DFT results

sphalerite (ZnS), vacancy-sodium pair (Va$_\text{S}$–Na$_\text{Zn}$), charge -1, atom: Na with 3 S at 2.63 Å and 3 Zn at 3.15 to 3.16 Å, part of the defect by PBEsol ΔSCF on r²SCAN geometries (remark: such values missed their lab check, which had only other elements) -> Na 1s core-level binding energy shift relative to substitutional Na on the Zn site in charge state -1 0.77 eV
low quartz (SiO$_{2}$), sodium-gallium pair (Na$_\text{i}$–Ga$_\text{Si}$), charge 0, atom: Na with 6 O at 2.16 to 2.69 Å, part of the defect by PBEsol ΔSCF on r²SCAN geometries (remark: such values missed their lab check, which had only other elements) -> Na 1s XPS chemical shift vs. interstitial Na (q = +1) -1.24 eV
wurtzite ZnO, sodium-indium pair (Na$_\text{Zn}$–In$_\text{Zn}$), charge 0, atom: Na with 4 O at 2.15 to 2.21 Å, part of the defect by HSE06 ΔSCF on r²SCAN geometries (remark: such values missed their lab check, which had only other elements) -> Na 1s core-level binding energy shift relative to substitutional Na on the Zn site in charge state -1 0.46 eV